1. wolframite-type indium vanadate (P2/c, no. 13): PBEsol magnetic moment 0.00 Bohr magnetons per atom